Calculated properties

Task: estimate the TASK result for a near-interface V_O–F complex for SiO2 on Si0.75Ge0.25(001) pseudomorphically strained to Si (0.4 Å into the amorphous SiO2 from interface 1) (remark: one site in one model; shallow levels aren't counted; its depth differs with its charge).
Answer: stable charge with the Fermi level at the VBM of Si0.75Ge0.25 1 e and stable charge with the Fermi level at the CBM of Si0.75Ge0.25 -1 e

Q: What does r²SCAN with a full core hole give for an O atom (neighbours Ga at 1.86 Å (which has 4 O), Ga at 2.06 Å (6 O), In at 2.20 Å (5 O), In at 2.23 Å (5 O)) in a-In–Ga–Zn–O with cation ratio In:Ga:Zn = 2:3:1 (defect-free, quenched sample 4, 1 eV broadening, energy scale calibrated to ZnO's measured peak) (remark: not checked against measurements; a learned potential made the glass)?
A: The peak cross-section of the O K-edge absorption (1st of 2 peaks) is 1.30 Mb and the peak cross-section of the O K-edge absorption (2nd of 2 peaks) is 0.79 Mb.

Q: What does DD-PBE0 on HSE06 geometries give for Ni_Zr in m-ZrO2 (charge 0, spin 1, about C1 symmetry, nucleus: Zr with 7 O at 2.05 to 2.28 Å, 3.87 Å from the atom with the most spin) (remark: not checked against measurements; a lower, rearranged state exists)?
A: The quadrupole coupling eQVzz/h of ⁹¹Zr is -34.8 MHz.

Q: What does hybrid DFT (HSE06) give for a vacancy of Si next to interstitial H in alpha-quartz SiO2 in P3221 (net spin 2 μB at charge +1 and 1 μB at charge 0) (remark: one vibration describes it poorly; from an extrapolated curve; such values missed their lab check)?
A: The Huang Rhys factor (charge +1, from the geometry of charge 0) is 45.

Q: What does hybrid DFT (HSE06) give for V_O near the orthorhombic HfO2(100)/amorphous SiO2 interface (1.8 Å into the orthorhombic HfO2 from interface 1, total charge 0, reaction: the O vacancy + H2 → 2 H on its cations) (remark: one path at one site in one model; an end point may not be fully relaxed; the path dips below its end; not checked against measurements)?
A: The energy of the final state relative to the neutral site alone and H2 in the gas is -1.01 eV.

Task: estimate the PBEsol on r²SCAN geometries result for vacancy-assisted sodium migration in Ni2Al3 in P-3m1, No. 164 (on Al's site, paired with a vacancy of Al) (remark: the same calculation in r2SCAN missed its lab check; an upper bound).
Answer: activation energy of diffusion at a fixed vacancy concentration 0.58 eV

Task: estimate the DFT (r2SCAN) result for fcc Cu with H at its Σ7 (111) twist grain boundary (interstitial, 0.86 solute atoms per nm²) (remark: the solute changed the boundary's structure).
Answer: shortest H-Cu distance 1.87 Å, Bader charge of the H solute -0.28 e and expansion normal to the boundary, relative to the clean one 0.01 Å

Task: estimate the DFT-PBEsol result for the band of the scissor of NH2 bonded to Si (one mode per cell) at the reacting site before the step N-H* + SiHCl3 → N-SiHCl2* + HCl on β-Si3N4(0001) with NH2 and NH coverages of 6.0 and 6.0 nm⁻² (1.5 nm² cell) (remark: not checked against measurements; rough, from few k-points).
Answer: infrared intensity (per cell, summed over both in-plane directions) 6.0 km/mol